Calculated properties

monoclinic ZnSiPSb (Cc) | PBEsol+D3(BJ) | harmonic average of the effective mass of holes over crystal directions 0.174 m_e
orthorhombic Al$_5$As$_3$Se$_3$ (Pmm2) | MS1 | harmonic average of the effective mass of holes over crystal directions 1.044 m_e
cubic Sr$_4$Te$_3$S (Pm$\bar{3}$m) | DFT-PBEsol | harmonic average of the effective mass of holes over crystal directions 0.342 m_e | G$_H$ 23.82 GPa | isotropic Young's modulus in the Voigt–Reuss–Hill (VRH) scheme 59.21 GPa | max. Γ phonon freq. (computed cell) 148.2 1/cm | mixing energy relative to SrS and SrTe in the Fm$\bar{3}$m structure 68.96 meV per atom | Voigt-Reuss-Hill Poisson ratio ν$_{VRH}$ 0.243
CsLu2F7 (Cmmm) | DFT-r2SCAN (remark: doubtful: two programs disagree under PBEsol) | harmonic average of the effective mass of holes over crystal directions 3.986 m_e
monoclinic Cd$_2$Si$_2$PSb$_3$ (C2) | DFT-r2SCAN | harmonic average of the effective mass of holes over crystal directions 0.130 m_e
orthorhombic Mg$_2$Hg$_2$Te$_3$Se (Fmm2) | DFT-PBEsol | harmonic average of the effective mass of holes over crystal directions 0.157 m_e | G$_H$ 13.07 GPa | isotropic Young's modulus in the Voigt–Reuss–Hill (VRH) scheme 35.43 GPa | max. Γ phonon freq. (computed cell) 270.6 1/cm | mixing energy relative to MgHgTe$_2$ and MgHgSe$_2$ in the P$\bar{4}$m2 structure 4.875 meV per atom | Voigt-Reuss-Hill Poisson ratio ν$_{VRH}$ 0.355
NaInRuH6 (P312) | DFT-PBEsol | harmonic average of the effective mass of holes over crystal directions 1.785 m_e | G$_H$ 16.35 GPa | isotropic Young's modulus in the Voigt–Reuss–Hill (VRH) scheme 43.38 GPa | elastic constant C$_{11}$ 121.8 GPa | elastic constant C$_{12}$ 63.65 GPa
rhombohedral Zr$_2$PtNiGe$_2$ (R3m) | DFT (LDA) | harmonic average of the effective mass of holes over crystal directions 0.708 m_e
rhombohedral YRhH$_6$ (R$\bar{3}$m) | DFT-r2SCAN | harmonic average of the effective mass of holes over crystal directions 0.265 m_e | G$_H$ 48.39 GPa | isotropic Young's modulus in the Voigt–Reuss–Hill (VRH) scheme 121.3 GPa | elastic constant C$_{11}$ 167.2 GPa | elastic constant C$_{12}$ 45.03 GPa
LiNbOsSi (F-43m) | DFT-r2SCAN | harmonic average of the effective mass of holes over crystal directions 0.471 m_e
orthorhombic Fr$_2$CuAgO$_4$ (Amm2) | DFT-PBEsol (remark: doubtful) | harmonic average of the effective mass of holes over crystal directions 2.818 m_e
hexagonal GaBr$_2$I (P6$_3$/mmc) | DFT (LDA) (remark: doubtful: it relaxed to a cell whose proportions differ from the given one's by over 8%) | harmonic average of the effective mass of holes over crystal directions 1.032 m_e | elastic constant C$_{11}$ 13.52 GPa | elastic constant C$_{12}$ 8.68 GPa | elastic constant C$_{13}$ 23.81 GPa | elastic constant C$_{33}$ 82.30 GPa
Ca2PtO4 (Cmmm) | DFT-PBEsol | harmonic average of the effective mass of holes over crystal directions 1.655 m_e | G$_H$ 51.68 GPa | isotropic Young's modulus in the Voigt–Reuss–Hill (VRH) scheme 133.1 GPa | Voigt-Reuss-Hill Poisson ratio ν$_{VRH}$ 0.288 | longitudinal acoustic velocity (polycrystalline average) 5.538 km/s
monoclinic MgZnCd$_2$Te$_4$ (Pm) | WC | harmonic average of the effective mass of holes over crystal directions 0.237 m_e
ZnB2GeO6 (R-3) | TM (remark: doubtful) | harmonic average of the effective mass of holes over crystal directions 1.955 m_e
monoclinic CsRbGa$_2$S$_4$ (C2) | DFT-r2SCAN | harmonic average of the effective mass of holes over crystal directions 1.986 m_e | max. Γ phonon freq. (computed cell) 390.4 1/cm
monoclinic Rb$_2$AgTlI$_4$ (P2/m) | AK13 (remark: doubtful) | harmonic average of the effective mass of holes over crystal directions 2.381 m_e
trigonal YInSe$_3$ (P3m1) | mBEEF | harmonic average of the effective mass of holes over crystal directions 0.719 m_e
monoclinic ZnGa$_2$SeS$_3$ (Cm) | HISS+SOC | harmonic average of the effective mass of holes over crystal directions 0.459 m_e | G$_H$ 32.27 GPa | isotropic Young's modulus in the Voigt–Reuss–Hill (VRH) scheme 80.49 GPa | max. Γ phonon freq. (computed cell) 370.9 1/cm | mixing energy relative to ZnGa$_2$Se$_4$ and ZnGa$_2$S$_4$ in the I$\bar{4}$2m structure 4.604 meV per atom | Voigt-Reuss-Hill Poisson ratio ν$_{VRH}$ 0.247
tetragonal AlPS$_4$ (I$\bar{4}$) | DFT-PBEsol | harmonic average of the effective mass of holes over crystal directions 0.888 m_e | G$_H$ 16.39 GPa | isotropic Young's modulus in the Voigt–Reuss–Hill (VRH) scheme 40.19 GPa | elastic constant C$_{11}$ 45.98 GPa | elastic constant C$_{12}$ 1.11 GPa
Rb2CdF2Cl2 (I4/mmm) | r2SCAN+D4 | harmonic average of the effective mass of holes over crystal directions 4.088 m_e
tetragonal Ca$_2$AlBiO$_6$ (I4/m) | r2SCAN+D3(BJ) (remark: doubtful) | harmonic average of the effective mass of holes over crystal directions 1.774 m_e
monoclinic Rb$_2$CaThS$_4$ (P2/m) | r2SCAN+rVV10 | harmonic average of the effective mass of holes over crystal directions 1.213 m_e
trigonal CsYCdCl$_6$ (P312) | DFT-HSE06 (remark: doubtful) | harmonic average of the effective mass of holes over crystal directions 8.018 m_e